Simulation summary

r²SCAN+rVV10 gives BuOH adsorbed on bare Ru(0001) (non-dissociative adsorption, θ = 0.99 nm⁻²) a shortest O-Ru bond length between adsorbate and surface of 2.24 angstrom, a largest change in C–O bond distance upon adsorption of 0.023 angstrom, a largest change in C–H bond distance upon adsorption of 0.020 angstrom and a largest change in O–H bond distance upon adsorption of 0.010 angstrom.
HSE06 ΔSCF on r²SCAN geometries gives an In atom (neighbours O at 2.09, 2.10, 2.14 and 2.45 Å; H at 1.79 Å; nearest metal Ga at 3.14 Å; 1.79 Å from the defect) at interstitial H (charge -1; as H on metal; nearest metals In at 1.8 Å, Zn at 2.0 Å, Ga at 2.9 Å, Ga at 3.0 Å and Ga at 3.2 Å) in amorphous InGaZnO4 (remark: not checked against measurements; a learned potential made the glass; usually not the lowest form at this charge; includes a lasting rearrangement of the glass; without the cell's charged background, about 0.2 eV higher per unit of positive charge) an EB(In 3d) − ⟨EB(In 3d, defect-free film)⟩ of -0.13 eV.
rev-vdW-DF2 predicts that RhCp(CO)2 adsorbed on Si-terminated MnP-type RhSi(011) (axes b < a < c) (remark: this method missed its lab check on binding energies; some starts fell apart, so it may be short-lived) has a ΔG_ads (harmonic approximation, 200 °C, 10 Pa) of -0.54 eV, a ΔG_ads (harmonic approximation, 300 °C, 10 Pa) of -0.25 eV and a ΔG_ads (harmonic approximation, 400 °C, 10 Pa) of 0.04 eV.
rev-vdW-DF2 predicts that the surface reaction SiH₂I_ads → SiHI_ads + H_ads on single-crystal Mo(110) has a dTS(Si-H), breaking bond of 1.85 angstrom, a modulus of the imaginary harmonic frequency of the transition structure on a rigid slab of 397 cm⁻¹, a net Bader charge of the adsorbate at the transition state of -0.62 e and a ZPE correction to Ea,fwd of -0.08 eV.
rev-vdW-DF2//r²SCAN+rVV10 gives RuO4 adsorbed on a full inhibitor layer of acetic acid (bound by AcOH + OH* → C2H3O2* + H2O; 3.4 per nm²), less one molecule per cell, on amorphous SiO₂ surface bearing 4.1 OH groups per nm² (1.45 nm² periodic slab model) (remark: not checked against measurements; one patch of a glass that a learned potential made; the slab has a lower form) a molecular adsorption energy (negative if bound) of -0.37 eV.
ωB97M-V//ωB97X-D3(BJ) predicts that gaseous WCl4Br (name: bromotetrachlorotungsten) has a W(5d) character of the attached electron's orbital at the anion's equilibrium geometry of 66 %, a Cl(3p) character of the attached electron's orbital at the anion's equilibrium geometry of 20 %, a Br(4p) character of the attached electron's orbital at the anion's equilibrium geometry of 10 % and an rms radius of the anion orbital holding the extra electron after geometry relaxation of 1.8 angstrom.
transition-state theory on rev-vdW-DF2//r²SCAN+rVV10 predicts that the reaction Hacac → acac* + H* (by O-H scission, opening one of the surface's Si-N bonds; Hacac = acetylacetone (enol)) on NH₂/NH-terminated amorphous Si₃N₄ (4.3 NH₂/nm², 4.3 NH/nm²) (at a gas pressure of 10 Pa, in a 1.16 nm² simulation cell) (remark: this method missed its lab check on sticking probabilities; its edge-sharing tetrahedra may be unusually reactive; one patch of a glass that a learned potential made; the slab has a lower form; with estimated vibrations) has a log10[k(250 °C)/s⁻¹] for the adsorbed precursor state reacting of 7.6.
r²SCAN-D4//ωB97X-D3(BJ) gives dissociative electron ionisation of an isolated POI₂ molecule into POI⁺, atomic iodine and 2 outgoing electrons (remark: not checked against measurements) a thermochemical threshold at 0 K of 10.62 eV.